rev-vdW-DF2 gives one Ni atom replacing an Ti atom in the topmost plane of the C54-TiSi2(131) surface terminated by both Si and Ti (shortest axis a, longest axis c) a height of Ni above the clean surface's top atoms of -0.55 Å, a displacement of Ni from the lattice site of 0.50 Å, a distance from Ni to the nearest Si of 2.38 Å, a distance from Ni to the nearest Ti of 2.72 Å, a Bader charge of Ni of -0.43 e and a largest displacement of a host atom of 0.26 Å. rev-vdW-DF2 gives Co/Si-terminated CoSi2(110) with one Si atom 3.8 Å below the surface replaced by Ni a height of Ni above the clean surface's top atoms of -3.81 Å, a displacement of Ni from the lattice site of 0.01 Å, a distance from Ni to the nearest Co of 2.31 Å, a distance from Ni to the nearest Si of 2.63 Å, a Bader charge of Ni of -0.02 e and a largest displacement of a host atom of 0.04 Å.